Calculated properties

crystal & symmetry & theory & remark & result \\
\hline
tetragonal La$_3$Ta$_2$As$_2$N$_4$ & I4/mmm, #139 & r²SCAN & - & magnitude of C$_Q$(As) 21.4 MHz; highest ν$_{NQR}$(As) 10.7 MHz; electric field gradient V$_{zz}$ at N 3.20 ×10²¹ V/m²; asymmetry parameter of the electric field gradient at N 0.39; magnitude of C$_Q$(N) 1.58 MHz; highest ν$_{NQR}$(N) 1.34 MHz \\
trigonal Cs$_3$SrPu$_2$Br$_9$ & P$\bar{3}$m1, #164 & r²SCAN+U & - & cell volume per atom 42.2 Å3/atom \\
MgZr2 & I4/mmm & r²SCAN & metallic, and in good metals electrons carry most of the heat & carrier thermal conductivity at 300 K according to the Wiedemann–Franz law 21 W/mK; B/G ratio 2.03; longitudinal wave speed c$_L$ 4.57 km/s; shear wave velocity 2.49 km/s; mean sound speed 2.78 km/s; Debye temp. 290 K; minimum phonon thermal conductivity 0.65 W/mK \\
trigonal Fr$_3$NdSb$_2$O$_6$ & P$\bar{3}$m1, #164 & r²SCAN shifted to the HSE06 gap & - & real part of the refractive index at 589 nm with the electric field perpendicular to c 2.00; refractive index n$_c$ at 589 nm 1.91 \\
monoclinic Ta$_2$VMo$_6$ & C2/m, #12 & r²SCAN & - & magnitude of C$_Q$(V) 0.988 MHz; highest ν$_{NQR}$(V) 0.209 MHz \\
orthorhombic Sr$_3$PtGa$_2$ & Pnma, #62 & r²SCAN & - & mean atoms-in-molecules (AIM) charge on Sr 1.28 e; mean atoms-in-molecules (AIM) charge on Pt -1.72 e; mean atoms-in-molecules (AIM) charge on Ga -1.07 e \\
Sr2ZnUO6 & P21/c & r²SCAN & - & magnitude of C$_Q$(Zn) 1.40 MHz; highest ν$_{NQR}$(Zn) 0.384 MHz; electric field gradient V$_{zz}$ at U 5.46 ×10²¹ V/m²; asymmetry parameter of the electric field gradient at U 0.86 \\
monoclinic Sc$_3$Te$_2$S$_2$ & C2/m, #12 & r²SCAN & - & interband ε$_2$ at 0.5 eV 11; interband ε$_2$ at 0.75 eV 5.0; interband ε$_2$ at 1 eV 3.8; interband ε$_2$ at 1.25 eV 4.2; interband ε$_2$ at 1.5 eV 3.3; interband ε$_2$ at 2 eV 6.4 \\
orthorhombic RaMn$_2$O$_3$ & Immm, #71 & r²SCAN+U & - & calculated lowest direct bandgap 2.03 eV; calculated band gap with SOC 1.77 eV \\
tetragonal Y$_3$In & I4/mmm, #139 & r²SCAN & With all its spins parallel, the crystal lies 12 meV per spin above this order in r2SCAN, which is far less than in the model. So its spins don't follow the model, and none of these values can be relied on & Néel temperature 206 K; T$_{MFA}$ 252 K; Curie–Weiss temperature -20 K; energy span of the magnon dispersion 152 meV; maximum magnon velocity v$_{max}$ 45 km/s \\
Zr4AgZn5 & P4/mmm & r²SCAN & - & bulk modulus K 111 GPa \\
monoclinic Y$_6$SiSe$_5$ & C2/m, #12 & r²SCAN & - & perceptual lightness L* 50; redness (a*) -9; CIE b* -7; C* (CIELAB color) 11 \\
orthorhombic CsAgPaSe$_3$ & Cmcm, #63 & r²SCAN+rVV10 & - & calculated lowest direct bandgap 0.85 eV; calculated band gap with SOC 0.69 eV \\
trigonal Li$_3$LaBi$_2$ & P$\bar{3}$m1, #164 & r²SCAN & - & energy separation ΔE to the next valence band 0.05 eV \\
tetragonal Nb$_6$MoZn & I4/mmm, #139 & r²SCAN & - & cell volume per atom 17.3 Å3/atom \\
hexagonal Mn$_3$Cu$_4$Ge$_2$ & P$\bar{6}$2m, #189 & r²SCAN & - & total magnetic moment per atom 1.19 μB per atom \\
triclinic HgC$_{12}$N$_6$H$_8$Cl$_2$ & P$\bar{1}$, #2 & r²SCAN+rVV10 & - & mean atoms-in-molecules (AIM) charge on Hg 0.97 e; mean atoms-in-molecules (AIM) charge on C 0.35 e; mean atoms-in-molecules (AIM) charge on N -0.82 e; mean atoms-in-molecules (AIM) charge on H 0.11 e; mean atoms-in-molecules (AIM) charge on Cl -0.56 e \\
triclinic Na$_2$MnU$_2$(C$_2$O$_4$)$_6$·4H$_2$O & P$\bar{1}$, #2 & HSE06 & - & magnitude of the largest Mn magnetic moment within atomic spheres 4.30 Bohr magnetons; magnitude of the largest U magnetic moment within atomic spheres 1.75 Bohr magnetons \\
SrAuScS3 & P21/m & r²SCAN & - & real relative permittivity (n² − k²) at 633 nm 6.5; imaginary relative permittivity (2nk) at 633 nm 3.4 \\
tetragonal ScPd$_2$In$_7$ & I4/mmm, #139 & r²SCAN & - & n(Sc 3d) per atom summed over filled states 2.0; E$_F$-referenced center of mass of the occupied Sc 3d partial DOS -1.75 eV; n(Pd 4d) per atom summed over filled states 9.3; E$_F$-referenced center of mass of the occupied Pd 4d partial DOS -3.57 eV; n(In 5s) per atom summed over filled states 1.1; E$_F$-referenced center of mass of the occupied In 5s partial DOS -5.82 eV \\
triclinic GaSe$_2$ & P$\bar{1}$, #2 & r²SCAN+rVV10 & - & formation enthalpy -0.48 eV/atom \\
cubic Ba$_2$PdThO$_6$ & Fm$\bar{3}$m, #225 & r²SCAN & - & highest ν$_{NQR}$(O) 1.72 MHz \\
orthorhombic CoNi$_3$Si$_2$ & Ibam, #72 & r²SCAN & - & unscreened Drude plasma frequency ħω_p 3.37 eV; minimum Drude plasma frequency over polarization directions 3.21 eV; first (lowest) plasmon energy 19.43 eV; solar absorptivity of the opaque material 45 %; daylight transmittance of a 10 nm film 22 %; width of the hyperbolic region 0.00 eV \\
tetragonal RuZn$_3$ & I4/mmm, #139 & r²SCAN & - & perceptual lightness L* 73; redness (a*) 1; CIE b* 4; C* (CIELAB color) 4 \\